Calculated properties

Task: estimate the r2SCAN result for Co_{Fe} in yttrium manganese iron silicide (Y2Mn3FeSi4) in P-4m2 (site fraction 1/4) (remark: doubtful).
Answer: lattice constant a 3.872 Å, lattice constant c 10.41 Å, mean distance from the doped site to its 4 nearest neighbours 2.326 Å and change in volume per atom -0.173 %